t-phase (P42/nmc) HfO2 containing 12.5 at.% Y on a cation basis and compensating V_O on 3.12% of the O sites, with Y successively filling adjacent cation planes parallel to (001) of the polar phase, relaxed lattice, Hf28Y4O62 simulation cell; r2SCAN+rVV10 (remark: not checked against measurements; the tetragonal cell is distorted, and is tetragonal only on average); calculated energy gap (counting any defect levels): 4.79 eV
splitting of molecularly adsorbed H2 into 2 H adatoms on Al/Rh-terminated RhAl(110); rev-vdW-DF2 (remark: not checked against measurements); Δ_rE for separately adsorbed species: -0.47 eV
organosilicate glass (SiCOH) with 25% of its bridges as Si-CH2-Si (Si32C16O48H32 model), reaction Si-O + H2O → Si-OH + H-O of one molecule with one Si-O bond, averaged over 3 representative bonds; rev-vdW-DF2 on r2SCAN+rVV10 geometries (remark: the same calculation in r2SCAN+rVV10 missed its lab check on reaction energies; the glass is a bond-switching model); product-state energy with the free molecule plus empty glass as the zero of energy (negative = more stable): 0.78 eV
amorphous In-Ga-Zn-O (In:Ga:Zn = 5:1:6), Zn atom (bonded to 4 O; 2.51 Å from the defect) at interstitial H (charge +1; as a hydroxyl; nearest metals Zn at 2.5 Å, In at 2.6 Å, In at 2.7 Å, In at 3.1 Å and Ga at 3.2 Å); r2SCAN (remark: not checked against measurements; a learned potential made the glass; without the cell's charged background, about 0.2 eV higher per unit of positive charge; with the core hole its sign may differ); initial-state chemical shift of the Zn 1s binding energy from its mean in the defect-free film: 0.00 eV; initial-state chemical shift of the Zn 1s XPS binding energy from the same atom's defect-free value: 0.18 eV
F atom loss from gas-phase HfF2⁻ to give HfF⁻; ωB97M-V//ωB97X-D3(BJ) (remark: not checked against measurements); ΔE of dissociation at 0 K: 7.51 eV
one Mo atom on free-standing monolayer 1H-MoSe2 with O in place of one Se of the upper face, where it lands from above, in a periodic sheet of 81 atoms; r2SCAN+rVV10; highest occupied eigenvalue aligned to the electrostatic vacuum potential on the atom's side: -4.58 eV; LUMO energy relative to the vacuum level on the atom's side: -4.00 eV
indium gallium zinc oxide (InGaZnO4) in P2/m, pair made of a H interstitial defect and a Zn vacancy, Cs-symmetry configuration with q = -1, row-wise Ga–Zn order; PBEsol at r2SCAN's lattice; H–O bond length at the defect: 0.994 angstrom; d(H···O) from the defect H to the closest acceptor it faces: 2.29 angstrom
Ir(111)-(2×2) with 0.25 ML of O in fcc sites, I atom (in HISi; bonded to Si, and to Ir of the surface) of reacted SiH2I2 (split into HISi (on Ir and O), OH (with O from the slab, with no bond to the surface) and I (on Ir)), surface coverage 0.98 nm⁻²; r2SCAN ΔSCF on r2SCAN+rVV10 geometries (remark: its lab check passed, but had no case like this; other products may be lower); I 3d5/2 core-electron binding energy (CEBE) from E_F on a scale anchored to one measured line: 619.36 eV
the gas-phase dissociative electron attachment e⁻ + SiH2(NCMe) → SiH(NCMe) + H⁻, NCMe: acetonitrile; ωB97M-V//ωB97X-D3(BJ) (remark: not checked against measurements); minimum energy thermochemically required for the reaction at 0 K: 2.41 eV
gaseous W(CO)5(PH3), name: pentacarbonyl(phosphine)tungsten; ωB97X-D3(BJ); energy of zero-point vibrations: 1.898 eV
amorphous SiO2 with 4.1 OH per nm², reaction [C2H5O]* + MoO2Cl2 → Cl* + [C2H5O]MoO2Cl at a full inhibitor layer of ethanol (bound by EtOH + OH* → C2H5O* + H2O; 3.4 per nm²), 1.45 nm² cell; r2SCAN+rVV10 (remark: an unconfirmed saddle; one patch of a glass that a learned potential made; the slab has a lower form); transition-state Mo–O distance (reacting atoms): 1.98 angstrom; transition-state Cl–Si distance (reacting atoms): 2.15 angstrom; transition-state Mo–Cl distance (reacting atoms): 2.88 angstrom; transition-state O–Si distance (reacting atoms): 2.23 angstrom
polar orthorhombic (Pca21) HfO2 with Ca on 6.25% of the cation sites and Mo on 6.25% of the cation sites, stress-free, one quasi-random Hf28Ca2Mo2O64 cell, lowest unconstrained path found for polarization reversal in 32 formula units; r2SCAN+rVV10 (remark: not checked against measurements; the saddle is unconfirmed); polarization switching barrier: 28.0 meV per formula unit
freestanding (100)-oriented brookite (Pbca) TiO2 film 6 cation layers thick, Miller indices based on a 9.2 × 5.4 × 5.1 Å unit cell, each surface carrying 1 extra O in peroxide form per 28 Å² cell; PBEsol on r2SCAN+rVV10 geometries (remark: not checked against measurements); specific surface energy (mean of both faces, relative to the crystal and free O2 at 0 K): 1.17 J m-2; surface peroxide formation energy E_f per extra O atom (bare slab reference, O2 reservoir, negative if favorable): 0.274 eV; absolute vacuum-level difference between the two surfaces: 0.01 eV
one Na atom on free-standing monolayer h-BN with a divacancy; rev-vdW-DF2 on r2SCAN+rVV10 geometries (remark: not checked against measurements; leaving the opening costs more); trans-sheet penetration energy barrier measured from the as-landed position: 2.09 eV
α-AlF3(01-12) at its fivefold site, reaction Al* + 3 F* + 3 C2H6(g) → Al vacancy + Al(C2H5)3(g) + 3 HF(g) at a top Al atom (originally bonded to 5 F), 1.92 nm² cell; ωB97M-V//r2SCAN+rVV10 (remark: r2SCAN+rVV10 missed its lab check on which materials etch); ΔE_overall per atom removed: 11.54 eV
gaseous Al(NEtMe)3, name: tris(ethylmethylamido)aluminium; ωB97M-V//ωB97X-D3(BJ) (remark: not checked against measurements); adiabatic ionization energy (AIE): 7.34 eV
bare Cu(111), C atom (in C6H16NSi; bonded to H, N and 2 C; one of 2 alike) of reacted SiH3(NiPr2) (split into C6H16NSi (on Cu) and H (on Cu)), coverage 1.14 per nm²; PBEsol ΔSCF on r2SCAN+rVV10 geometries (remark: not checked against measurements; other products may be lower; the hole is probably overscreened in this small cell; a charge-transfer final state, so the main line may lie higher); core-level C 1s binding-energy shift (relative to C bonded to H, N and 2 C in gaseous SiH3(NiPr2), after adding the adsorbate-free surface's work function): -0.40 eV
Al(CH3CH(CH2)CH3)2Cl* on Al3Sc(111) with mixed Al/Sc termination; optB88-vdW//rev-vdW-DF2 (remark: the same calculation in rev-vdW-DF2 missed its lab check); adsorption energy E_ads (negative = bound): -2.01 eV; formation energy taking Al(s), CH4(g), HCl(g) and H2(g) as the reference states: 1.76 eV
perovskite (SrTiO3)_8 containing 7 substitutional Sn at Ti positions, a single unstressed quasi-random cell; LDA (remark: not checked against measurements); ΔE_f w.r.t. 0.125 SrTiO3 + 0.875 SrSnO3 (both perovskite): 21.1 meV per formula unit
hexagonal lanthanum(III) oxide in P-3m1, La vacancy, total magnetic moment 0 μB for q = -1 and 1 μB for q = -2, metastable configuration at q = -2; DD-r2SCAN + one-dimensional multiphonon theory with HSE06 coupling (remark: a lower electronic state was found; one charge is never the lowest (negative U); the carrier changes its orbital on the way; one vibration describes it poorly; the host also self-traps holes; other routes probably dominate; near or past the s-wave limit, so it only shows fast capture; such values missed their lab check badly, and real capture can be far faster); direct nonradiative multiphonon hole capture cross section at T = 300 K, initial charge state -2: 1.9e-14 cm²
reaction Cu(cyclo[CCH2CH2CHCHCH2CH2CH])(hfac)* → Cu(hfac)* + cyclo[CCH2CH2CHCHCH2CH2CH]* on Al-terminated θ-CuAl2(001), hfac: hexafluoroacetylacetonate; harmonic transition-state theory on optB88-vdW//rev-vdW-DF2 (remark: the same calculation in rev-vdW-DF2 missed its lab check on barriers; the saddle has no imaginary mode on a rigid slab); log10 of the site-normalized backward rate constant in s⁻¹ at unit coverages, 300 °C: -0.6
one potassium atom on an unsupported 1T-PtS2 monolayer with two sulfur vacancies, one on each side, at the closest possible distance, activated state for permeation through the membrane; r2SCAN+rVV10; absolute out-of-plane displacement from the sheet mid-plane: 0.30 angstrom; net Bader charge of K: 0.75 e; μ_K (Hirshfeld): 0.03 μ_B; total spin magnetic moment: 1 μ_B; nearest-neighbor K–Pt distance: 2.73 angstrom; nearest-neighbor K–S distance: 2.98 angstrom
clean Ge-terminated Si(001)-(2×1), reaction Si2H6(g) → SiH3* + SiH3* (dissociative adsorption; the two halves go to neighbouring atoms of two dimers in one row) at whichever two nearby dimer atoms give the lowest path (bare Ge and bare Ge), cell cross-section 2.36 nm² parallel to the surface; transition-state theory on RPBE//r2SCAN+rVV10 (remark: r2SCAN+rVV10 missed its lab check on barriers; a lower path may exist); log10 of the reaction rate per free site in s⁻¹ from the gas at 1 Torr and 400 °C: -7.1; log10 of the reaction rate per free site in s⁻¹ from the gas at 1 Torr and 600 °C: -5.1; log10 of the reaction rate per free site in s⁻¹ from the gas at 1 Torr and 800 °C: -3.8; log10 of the reaction rate per free site in s⁻¹ from the gas at 1 Torr and 1000 °C: -2.9
reaction Ru(EtCp)2(g) + 5/2 CH3OH(g) → Ru(s) + 7 C2H4(g) + 5/2 CO(g); ωB97M(2) with measured sublimation enthalpies (remark: the same calculation in ωB97M-V missed its lab check); 298 K reaction enthalpy: 5.72 eV
am-Al2O3 with a surface OH concentration of 7.2 per nm², O atom (bonded to C, and to Al of the surface) of intact adsorbed hexafluoroacetylacetone (enol), surface coverage 0.90 nm⁻²; r2SCAN ΔSCF on r2SCAN+rVV10 geometries (remark: its lab check passed, but had no case like this; one small patch, and a learned potential made the glass; the surface is metastable, as it has a lower form); O 1s XPS binding energy referred to the vacuum level of the surface before adsorption and calibrated to a single measured peak: 537.71 eV; E_B(O 1s) − E_B(substrate O 1s): 1.68 eV; initial-state term of ΔE_B(O 1s) relative to the substrate line: 1.67 eV; final-state contribution to the O 1s core-level shift relative to the substrate peak: 0.01 eV
perovskite-phase CaZrO3, (001)-oriented film under +2% biaxial strain, space group P21/m; LDA (remark: not checked against measurements); elastic strain energy relative to the stress-free state: 51.4 meV per formula unit; average biaxial stress (+ tensile, − compressive): 6.5 GPa
HfZrO4 in P-1, La on Hf's site, an ordered alloy; HSE06; distance between La and its nearest neighbor O in the +1 charge state: 2.23 angstrom; off-center displacement of La (charge state +1): 0.22 angstrom; distance between La and its nearest neighbor O in the -1 charge state: 2.24 angstrom; off-center displacement of La (charge state -1): 0.12 angstrom
YRh5 in P6/mmm, structure optimized with r2SCAN; PBEsol; average Fermi velocity: 4.08 ×10⁵ m/s
O vacancy near the amorphous-Al2O3/bixbyite-In2O3(001) interface, distance from interface 1 into the amorphous Al2O3: 1.2 Å; HISS (remark: one site in one model; shallow levels aren't counted; a lower structure may be missing); stable defect charge q over the entire band gap of bixbyite-type In2O3: 2 e
neutral Sc–O bond hydrolysis in Sc(OH)2(H2O)–OSc(OH)2(H2O) (Sc2O3 cluster model) in water, hydrolyzed in pure water, 3 more waters included explicitly; LC-ωPBE-D3(BJ)/SMD//B3LYP-D4 (remark: this method missed its lab check; the change with temperature is unreliable; the metal has fewer neighbors than in many solids, so may react far more easily than its film; the metal may hold too few waters; ωB97M-V's barriers on metals are below measured ones; forms with a further bridge, which can be much lower, were left out); lg(k/s⁻¹) per bond from Eyring theory in pure H2O at 80 °C: 6.7; lg(k/s⁻¹) per bond from Eyring theory in pure H2O at 160 °C: 7.7
the reaction Mo(cyclo[CCHCHCHCH])* → Mo* + cyclo[CCHCHCHCH]* on Mo(110); r2SCAN+rVV10//rev-vdW-DF2 (remark: this method puts whole depositions too far uphill); Δ_rE for separately adsorbed species: -0.11 eV
rearranged F-bearing amorphous HfO2 surface in which 5.0 O atoms per nm² have each been replaced by 2 F, simulation cell with a 1.20 nm² cross-section parallel to the surface; r2SCAN+rVV10 (remark: a rebuilt layer, which a real surface needn't reach; one patch of a glass that a learned potential made); number of broken back bonds per cell: 1